At the r²SCAN level, an O atom (neighbours In at 2.13 Å (which has 5 O), In at 2.16 Å (5 O), In at 2.20 Å (6 O), In at 2.42 Å (6 O); 3.38 Å from the defect) at an O vacancy holding two H (charge 0; as two H on metals; the missing O was bonded to 2 In and 1 Zn; nearest metals Zn at 2.0 Å, In at 2.2 Å, In at 2.5 Å, Zn at 2.7 Å and In at 3.5 Å) in amorphous In-Zn oxide (In:Zn = 5:1) (remark: such values missed their lab check; a learned potential made the glass; includes a lasting rearrangement of the glass) shows a quadrupole coupling C_Q of ¹⁷O of -1.92 MHz and a field-gradient asymmetry η of 0.63.
At the r²SCAN level, an O atom (bonded to 1 In and 2 Ga; 3.55 Å from the defect) at interstitial H (charge +1; as a hydroxyl; nearest metals Ga at 2.5 Å, Ga at 2.6 Å, In at 2.8 Å, Ga at 2.8 Å and In at 2.9 Å) in amorphous In-Ga oxide (In:Ga = 1:5) (remark: such values missed their lab check; a learned potential made the glass) shows a quadrupole coupling C_Q of ¹⁷O of 5.70 MHz and a field-gradient asymmetry η of 0.49.
According to LAK on r²SCAN geometries, an O atom (bonded to 2 Ga and 1 Zn; 2.92 Å from the defect) at an O vacancy (charge 0; the missing O was bonded to 2 Ga and 2 Zn; nearest metals Ga at 1.2 Å, Ga at 1.6 Å, Zn at 2.4 Å, Zn at 2.4 Å and Zn at 3.4 Å) in amorphous ternary oxide containing gallium and zinc in a mole ratio of 1 to 1 (remark: such values missed their lab check; a learned potential made the glass) has a quadrupole coupling C_Q of ¹⁷O of 4.90 MHz.
At the HSE06 on r²SCAN geometries level, an O atom (bonded to 1 Ga and 2 Zn; 3.48 Å from the defect) (the higher in coupling of 2 such) at interstitial H (charge -1; as a hydroxyl; nearest metals Zn at 2.3 Å, Ga at 2.4 Å, Ga at 2.5 Å, Ga at 2.7 Å and Ga at 2.8 Å) in amorphous ternary oxide containing gallium and zinc in a mole ratio of 2 to 1 (remark: such values missed their lab check; a learned potential made the glass; metals trap two of the electrons; includes a lasting rearrangement of the glass) shows a quadrupole coupling C_Q of ¹⁷O of 5.74 MHz.
At the LAK on r²SCAN geometries level, an O atom (bonded to 2 In and 2 Zn at 1.97 to 2.31 Å) in In-Ga-Zn oxide (amorphous, 5:1:6 metal atomic ratio) (quenched structure 5, no defects) (remark: such values missed their lab check; a learned potential made the glass) shows a quadrupole coupling C_Q of ¹⁷O of -2.34 MHz.
According to r²SCAN, an O atom (bonded to 3 In and 1 Zn; 3.78 Å from the defect) at an O vacancy with one H 3.7 Å away (charge +1; as H on metal; the missing O was bonded to 3 In and 1 Zn; the metals nearest to the vacant site are Zn at 1.6 Å, In at 2.1 Å, In at 2.6 Å, Zn at 3.0 Å and In at 3.0 Å) in In-Ga-Zn oxide (amorphous, 5:1:3 metal atomic ratio) (remark: such values missed their lab check; a learned potential made the glass) has a quadrupole coupling C_Q of ¹⁷O of -1.33 MHz and a field-gradient asymmetry η of 0.38.
At the HSE06 on r²SCAN geometries level, an O atom (bonded to 1 Ga and 2 Zn; 2.10 Å from the defect) at interstitial H (charge -1; as a hydroxyl; nearest metals Zn at 2.3 Å, Zn at 2.5 Å, Zn at 2.8 Å, Zn at 3.0 Å and Zn at 3.4 Å) in amorphous ternary oxide containing gallium and zinc in a mole ratio of 1 to 5 (remark: such values missed their lab check; a learned potential made the glass; metals trap two of the electrons, and in HSE06 such forms are almost never as stable as charge +1; includes a lasting rearrangement of the glass) shows a quadrupole coupling C_Q of ¹⁷O of 4.81 MHz.
According to r²SCAN, an O atom (bonded to 4 Zn; 2.39 Å from the defect) at interstitial H (charge -1; as H on metal; nearest metals Zn at 1.7 Å, Zn at 1.8 Å, Zn at 2.2 Å, Zn at 2.7 Å and Zn at 2.7 Å) in amorphous In-Zn oxide (In:Zn = 1:5) (remark: such values missed their lab check; a learned potential made the glass; usually not the lowest form at this charge) has a quadrupole coupling C_Q of ¹⁷O of -1.49 MHz and a field-gradient asymmetry η of 0.84.
According to r²SCAN with semicore states, an O atom (bonded to 2 Ga and 1 Zn at 1.83 to 2.03 Å) in amorphous ternary oxide containing gallium and zinc in a mole ratio of 5 to 1 (quenched structure 3, no defects) (remark: such values missed their lab check; a learned potential made the glass) has a quadrupole coupling C_Q of ¹⁷O of 5.73 MHz.
At the r²SCAN level, an O atom (bonded to 1 In, 1 Ga and 1 Zn; 3.06 Å from the defect) at an O vacancy (charge +2; the missing O was bonded to 1 In, 1 Ga and 1 Zn; nearest metals In at 2.2 Å, Ga at 2.5 Å, Zn at 2.7 Å, Zn at 2.7 Å and In at 3.5 Å) in amorphous In-Ga-Zn oxide (In:Ga:Zn = 3:2:1) (remark: such values missed their lab check; a learned potential made the glass) shows a quadrupole coupling C_Q of ¹⁷O of 5.73 MHz and a field-gradient asymmetry η of 0.49.
According to LAK on r²SCAN geometries, an O atom (bonded to 2 In and 1 Ga; 3.11 Å from the defect) at an O vacancy with one H 2.3 Å away (charge +1; as H on metal; the missing O was bonded to 1 In, 1 Ga and 2 Zn; the metals nearest to the vacant site are Ga at 2.0 Å, Zn at 2.2 Å, Zn at 2.4 Å, In at 3.0 Å and Ga at 3.1 Å) in am-InGaZnO4 (remark: such values missed their lab check; a learned potential made the glass) has a quadrupole coupling C_Q of ¹⁷O of 3.68 MHz.
At the r²SCAN with semicore states level, an O atom (bonded to 3 In and 1 Ga at 1.93 to 2.24 Å) in amorphous In-Ga oxide (In:Ga = 3:1) (defect-free, quenched sample 5) (remark: such values missed their lab check; a learned potential made the glass) shows a quadrupole coupling C_Q of ¹⁷O of 2.43 MHz.
At the r²SCAN level, an O atom (bonded to 2 In and 1 Ga; 2.99 Å from the defect) at an O vacancy holding one H (charge +1; as H on metal; the missing O was bonded to 2 In and 2 Ga; nearest metals Ga at 2.0 Å, In at 2.0 Å, In at 2.2 Å, Ga at 2.5 Å and Ga at 3.7 Å) in amorphous ternary oxide containing indium and gallium in a mole ratio of 2 to 1 (remark: such values missed their lab check; a learned potential made the glass) shows a quadrupole coupling C_Q of ¹⁷O of 5.41 MHz and a field-gradient asymmetry η of 0.56.
At the HSE06 on r²SCAN geometries level, an O atom (bonded to 3 Ga; 2.96 Å from the defect) at an O vacancy (charge 0; the missing O was bonded to 4 Ga; nearest metals Ga at 1.2 Å, Ga at 1.7 Å, Ga at 2.2 Å, Ga at 2.5 Å and Ga at 3.5 Å) in amorphous Ga2O3 (remark: such values missed their lab check; a learned potential made the glass) shows a quadrupole coupling C_Q of ¹⁷O of 4.66 MHz.
According to LAK on r²SCAN geometries, an O atom (bonded to 2 In and 1 Ga at 1.90 to 2.10 Å) in In-Ga-Zn oxide (amorphous, 2:3:1 metal atomic ratio) (quenched structure 4, no defects) (remark: such values missed their lab check; a learned potential made the glass) has a quadrupole coupling C_Q of ¹⁷O of 5.78 MHz.
At the LAK on r²SCAN geometries level, an O atom (bonded to 4 Zn; 2.77 Å from the defect) at an O vacancy (charge 0; the missing O was bonded to 1 Ga and 3 Zn; nearest metals Ga at 1.6 Å, Zn at 1.7 Å, Zn at 1.8 Å, Zn at 2.7 Å and Zn at 3.0 Å) in In-Ga-Zn oxide (amorphous, 1:3:6 metal atomic ratio) (remark: such values missed their lab check; a learned potential made the glass) shows a quadrupole coupling C_Q of ¹⁷O of -2.81 MHz.